Calculated properties

With r2SCAN, we obtain for Ba$_{2}$SnOS$_{3}$ [Immm] (remark: doubtful) a mean electronic dielectric constant ε$_{∞}$ of 5.712 and a mean long-wavelength refractive index of 2.390.
Calculations on WIr$_{2}$ [Cmcm] with HISS yield a calculated bandgap energy of 0.00 eV.
With PBEsol, we obtain for Cd$_{2}$Hg$_{2}$ZnTe$_{5}$ [Cm] a bulk modulus B$_{0}$ of 43 GPa.
With HISS, we obtain for NiAgIn$_{4}$ [P4/mmm] (at p = 6 GPa) a density of states within about 0.2 eV of the Fermi energy of 0.247 states/eV per atom.
Calculations on Sc$_{6}$WO$_{12}$ [R-3] with r2SCAN yield a minimum optical phonon frequency ω$_{min}$ at the Γ point (imaginary modes negative) of 135.1 1/cm.
Calculations on HfTeS4 [C2/m] with rev-vdW-DF2 yield a minimum optical phonon frequency ω$_{min}$ at the Γ point (imaginary modes negative) of 47.46 1/cm.
Calculations on WVGe$_{2}$Si$_{2}$ [Cm] with PBEsol yield a minimum optical phonon frequency ω$_{min}$ at the Γ point (imaginary modes negative) of 162.5 1/cm, a total EPC strength λ of 0.210 and a mean free path l$_{e}$ of conduction electrons at 300 K of 10.43 nm.
Calculations on K2MgI4 [I4/mmm] with r2SCAN yield an enthalpy of formation of -1.57 eV/atom.